r2SCAN run on CoAlGe (P4/nmm), (100) surface, 9.7 Å film finished: surface formation energy = 1.62 J m⁻²